AgSnGaF6 (P3), +1.5% biaxial strain in the (0001) plane by r²SCAN => lattice constant a 5.676 Å, density 5.433 g/cm³, shortest distance from Ag to its first shell of neighbours 2.506 Å, strain normal to the (0001) plane -1.245 %
KCd₂InSe₂S₂ (Fmm2) by r²SCAN => lattice constant a 9.071 Å, lattice constant b 9.803 Å, lattice constant c 10.37 Å, density 4.328 g/cm³, mean distance to the nearest neighbour 2.585 Å, mean distance from Cd to its 4 nearest neighbours 2.645 Å